{"compound": "rhombohedral ordered InP0.75Sb0.25 (11-20)", "space_group": "R3m", "system": "4.3 Å film", "method": "HSE", "ionisation energy [eV]": 5.64}
{"compound": "Cu2ZnBr4", "space_group": "I-42m", "system": "(101) surface, 14.9 Å film", "method": "EV93", "ionisation energy [eV]": 4.92}
{"compound": "1T-NiLi2O2 (0001)", "system": "4.9 Å film", "method": "GGA-PBEsol", "ionisation energy [eV]": 2.39}
{"compound": "trigonal In6N3PAs2 (10-10)", "space_group": "P31m", "system": "5.8 Å film", "method": "N12", "ionisation energy [eV]": 4.73}
{"compound": "monoclinic Sn4PbSe5 (100)", "space_group": "C2/m", "system": "12.2 Å film", "method": "HSE", "remark": "doubtful: the cells may differ in a second way, such as a distortion that only some of them made, so their differences needn't come from the stated change", "ionisation energy [eV]": 5.27}
{"compound": "orthorhombic GaBiO3 (001)", "space_group": "Pnma", "system": "10.8 Å film", "method": "SCAN+rVV10", "remark": "doubtful: the cells may differ in a second way, such as a distortion that only some of them made, so their differences needn't come from the stated change", "ionisation energy [eV]": 5.10}
{"compound": "monoclinic MnGeCl4", "space_group": "C2/m", "system": "2D form, 2 layers", "method": "MS0", "ionisation energy [eV]": 6.81}
{"compound": "tetragonal RuCs2O2Cl4 (100)", "space_group": "I4/mmm", "system": "14.5 Å film", "method": "GGA-PBEsol", "ionisation energy [eV]": 6.24}
{"compound": "trigonal Cd6S2Se3Te (10-10)", "space_group": "P31m", "system": "12.9 Å film", "method": "TM", "ionisation energy [eV]": 5.75}
{"compound": "Y4Zr3O12", "space_group": "R-3", "system": "(10-11) surface, 9.6 Å film", "method": "vdW-DF3-opt1", "ionisation energy [eV]": 5.58}
{"compound": "anticotunnite Li2S (010)", "system": "9.4 Å film", "method": "r²SCAN", "ionisation energy [eV]": 5.21}
{"compound": "orthorhombic Zn3Hg2S2Te3 (010)", "space_group": "Imm2", "system": "8.5 Å film", "method": "GGA-PBEsol", "ionisation energy [eV]": 4.79}
{"compound": "monoclinic PtHf3Se8", "space_group": "C2/m", "system": "2D form, 2 layers", "method": "HSE06+D3", "ionisation energy [eV]": 5.79}
{"compound": "tetragonal MnTl2Cl2Br4 (101)", "space_group": "I4/mmm", "system": "22.8 Å film", "method": "HSE", "ionisation energy [eV]": 7.24}
{"compound": "orthorhombic YbBr2 (010)", "space_group": "Pnnm", "system": "10.1 Å film", "method": "r2SCAN+D4", "remark": "4f levels left out", "ionisation energy [eV]": 7.72}
{"compound": "monoclinic SbAsO3", "space_group": "P21/c", "system": "2D form, 3 layers", "method": "TM", "ionisation energy [eV]": 5.88}
{"compound": "rhombohedral B2NP (11-20)", "space_group": "R3m", "system": "7.3 Å film", "method": "r²SCAN", "ionisation energy [eV]": 5.33}
{"compound": "monoclinic Pt3SnS8", "space_group": "P2/m", "system": "2D form, 2 layers", "method": "HLE17", "ionisation energy [eV]": 7.67}
{"compound": "AsSeCl", "space_group": "P21/m", "system": "sheet, 1 layer", "method": "DFT-LDA", "ionisation energy [eV]": 6.00}
{"compound": "tetragonal Cd2OS (110)", "space_group": "I-42d", "system": "7.7 Å film", "method": "r²SCAN", "ionisation energy [eV]": 6.05}
{"compound": "monoclinic ZrHfS2Se2", "space_group": "C2/m", "system": "2D form, 1 layer", "method": "SCAN+rVV10", "ionisation energy [eV]": 6.23}
{"compound": "monoclinic Ge2Si5 (100)", "space_group": "C2/m", "system": "15.7 Å film, hydrogen-capped", "method": "MVS", "ionisation energy [eV]": 4.89}
{"compound": "tetragonal LiKS (100)", "space_group": "P4/nmm", "system": "17.1 Å film", "method": "HISS", "ionisation energy [eV]": 5.00}
{"compound": "trigonal Ca2SrN2 (11-20)", "space_group": "P-3m1", "system": "7.9 Å film", "method": "GGA-PBEsol", "ionisation energy [eV]": 2.70}
{"compound": "monoclinic PtSnS2Se2", "space_group": "Cm", "system": "2D form, 1 layer", "method": "TASK", "remark": "doubtful", "ionisation energy [eV]": 5.69}
{"compound": "monoclinic Ga3In3SeTe5", "space_group": "Cm", "system": "2D form, 1 layer", "method": "rVV10", "remark": "doubtful", "ionisation energy [eV]": 5.23}
{"compound": "tetragonal AgF2 (100)", "space_group": "I4/mcm", "system": "8.3 Å film", "method": "r2SCAN+rVV10", "ionisation energy [eV]": 7.53}
{"compound": "Cd3Zn2S2Te3", "space_group": "Imm2", "system": "(100) surface, 8.6 Å film", "method": "GGA-PBEsol", "ionisation energy [eV]": 5.13}
{"compound": "PtSe2", "space_group": "R-3m", "system": "sheet, 1 layer", "method": "vdW-DF", "ionisation energy [eV]": 5.93}
{"compound": "trigonal ThNa2F6 (11-20)", "space_group": "P-31m", "system": "8.4 Å film", "method": "r²SCAN", "ionisation energy [eV]": 7.59}
{"compound": "orthorhombic Na2KP (010)", "space_group": "Pmmn", "system": "16.0 Å film", "method": "r²SCAN", "ionisation energy [eV]": 2.64}
{"compound": "monoclinic ZrHf2Se6", "space_group": "C2/m", "system": "2D form, 2 layers", "method": "r2SCAN+rVV10", "ionisation energy [eV]": 5.92}